First-principles data

Crystal, Case, Functional, Remark, Share of the named motion in the band [%]
α-cristobalite SiO2(101) with 2.4 OSiMe3 and 2.4 OH per nm², "band of the rock of CH3 bonded to Si (mixed with the antisymmetric Si-C stretch of CH3 bonded to Si; the 3rd highest in wavenumber of 3 such; 2 modes per cell) at the reacting site after the step O-H* + SiMe3(NMe2) → O-SiMe3* + HNMe2, 1.6 nm² cell", r2SCAN+rVV10, "one of several forms of this termination; the product may have lower forms; less sure, as it couples to atoms that were held", 60
clean AlN(10-10), "band of the antisymmetric Si-C stretch of CH3 bonded to Si (mixed with the rock of CH3 bonded to Si; one mode per cell) at the reacting site after the step SiMe3(NMe2) → SiMe3* + NMe2*, lateral cell size 0.9 nm²", r2SCAN+rVV10, the product may have lower forms, 58
"Si(100)-(2×1), with one H on each dimer atom", "band of the bend of CH bonded to two C and Hf (mixed with the C-C stretch of CH bonded to two C and Hf; the 2nd highest in wavenumber of 6 such; 3 modes per cell) at the reacting site after the step Si-H* + Hf(MeCp)2Me(OMe) → Si-Hf(MeCp)2(OMe)* + CH4, 1.2 nm² cell", r2SCAN+rVV10, the product may have lower forms, 68
bare Mo(110), "band of the skeletal bend at CH bonded to two C and three Mo (the 3rd highest in wavenumber of 5 such; one mode per cell) at the reacting site after the step Pt(MeCp)Me3 → Pt(MeCp)Me2* + Me*, 1.1 nm² cell", r2SCAN+rVV10, "other bonds also changed, which the equation doesn't show; the product may have lower forms", 20
"diamond(111), with one H on each top C atom", "band of the symmetric N-C stretch of CH3 bonded to N (mixed with the motion of the slab's own bonds; 4 modes per cell) at the reacting site after the step C-H* + Hf(NMe2)4 → C-Hf(NMe2)3* + HNMe2, 0.9 nm² cell", r2SCAN+rVV10, "the product may have lower forms; less sure, as it couples to atoms that were held", 56
hydroxylated m-ZrO2(001) with 7.5 bridging OH/nm², "band of the Hf-Cl stretch of Cl bonded to Hf (2 modes per cell) at the reacting site after the step O-H* + HfCl4 → O-HfCl3* + HCl, lateral cell size 1.1 nm²", r2SCAN+rVV10, "the product may have lower forms; less sure, as it couples to atoms that were held", 55
(0001) surface of β-Si3N4 bearing 6.0 NH2 and 6.0 NH per square nanometer, "band of the skeletal bend at Si bonded to C, N and two O (mixed with the skeletal bend at CH bonded to two C; the 3rd highest in wavenumber of 3 such; one mode per cell) at the reacting site after the step N-H* + SiPh(OMe)3 → N-SiPh(OMe)2* + MeOH, lateral cell size 1.5 nm²", r2SCAN+rVV10, "the product may have lower forms; less sure, as it couples to atoms that were held", 36
bare Ir(111), "band of the rock of CH3 bonded to N (mixed with the antisymmetric N-C stretch of CH3 bonded to N; the 3rd highest in wavenumber of 4 such; 5 modes per cell) at the reacting site after the step Hf(NMe2)4 → Hf(NMe2)3* + NMe2*, 1.0 nm² cell", r2SCAN+rVV10, the product may have lower forms, 76
clean Ru(0001), "band of the antisymmetric deformation of CH3 bonded to C (mixed with the bend of CH bonded to two C and Ru; the highest in wavenumber of 3 such; 7 modes per cell) at the reacting site after the step Cu(acac)2 → Cu(acac)* + acac*, lateral cell size 1.0 nm²", r2SCAN+rVV10, the product may have lower forms, 68
hydroxylated m-HfO2(001) with 7.6 bridging OH/nm², "band of the Hf-O stretch of OH bonded to two Hf (mixed with the antisymmetric Hf-O stretch of O bonded to three Hf; bend of OH bonded to two Hf; one mode per cell) at the reacting site before the step O-H* + (O)2HfCl2* → (O)3HfCl* + HCl (earlier: HfCl4 binds at O-H and loses Cl as HCl, then the grafted group loses Cl as HCl to another O-H; one surface proton had also moved), lateral cell size 1.1 nm²", r2SCAN+rVV10, "less sure, as it couples to atoms that were held", 25
(0001)-oriented α-Al2O3 with a hydroxylated surface (15.3 bridging OH sites/nm²), "band of the bend of OH bonded to two Al (mixed with the bend of OH bonded to two Al and Ru; the lower in wavenumber of 2 such; one mode per cell) at the reacting site after the step O-H* + RuCp2 → O-Ru(C5H5)* + CpH, lateral cell size 1.4 nm²", r2SCAN+rVV10, "the product may have lower forms; less sure, as it couples to atoms that were held", 44